## orthorhombic LaMnO₃ (Pnma)
HSE results
theoretical band gap: 0.0 eV
experiment: band gap 1.1 eV (perovskite)

## Zr2RuNiBi2 (I-42d)
HSE results
theoretical band gap: 0.7 eV

## Sc2VAsO8 (Amm2)
rMS-RPBEl results
theoretical band gap: 3.6 eV

## Ta5VCoSb (Pmm2)
r²SCAN results
theoretical band gap: 0.0 eV

## trigonal Mg₃Se₂Te (P3m1)
BLYP results
theoretical band gap: 1.7 eV

## orthorhombic NbPtTa (Fmmm)
r2SCAN-L results
theoretical band gap: 0.0 eV

## trigonal GeS₇Sb₄ (P-3m1)
HSE results
theoretical band gap: 0.8 eV

## Se2S (P21), -1.2% biaxial strain in the (001) plane
DFT-LDA results
theoretical band gap: 1.6 eV

## A15 PtV₃, -3% strain applied along the [111] axis
r2SCAN+rVV10 results
theoretical band gap: 0.0 eV
experiment: unstrained PtV3 (A15, Pm-3n): band gap 0 eV (a metal, no gap)

## monoclinic Pt₂Se₆Zr (C2/m), (001) in-plane biaxial strain of +2.4%
PBEsol0 results
theoretical band gap: 1.5 eV

## monoclinic C₆H₉AlF₃NO (P2₁/c)
RS-DDH results
theoretical band gap: 6.7 eV

## orthorhombic CoRuSi₂Zr (F222)
r²SCAN results
theoretical band gap: 0.0 eV

## monoclinic C₂H₃InClN (P2₁/m), pressure: 0.5 GPa
r2SCAN0 results
theoretical band gap: 2.0 eV

## cubic Be₃HgS₄ (P-43m)
HSE results
theoretical band gap: 3.4 eV

## C10H5ClO3 (P-1), at 6 GPa
PBEsol+D3(BJ) results
theoretical band gap: 1.8 eV

## Na5InF8 (R-3m), started as R-3m
HSE results
theoretical band gap: 6.7 eV